LDA predicts that AlW₆Mo (space group P4/mmm, #123) has a near-Fermi-level density of states (DOS, window half-width ≈ 0.2 eV) of 0.610 states/eV per atom.

rMS-RPBEl gives NiZrGe₄ (space group P4/mmm, #123) (biaxially strained by +1% in the (001) plane) a near-Fermi-level density of states (DOS, window half-width ≈ 0.2 eV) of 0.442 states/eV per atom.

LDA predicts that NbTi₂B₄ (space group Immm, #71) has a cell volume per atom of 9.5 A^3/atom.

HSE12s gives WZr₂C₂ (space group P4/mbm, #127) a lowest zone-center optical phonon frequency (negative if imaginary) of 112.8 cm^-1.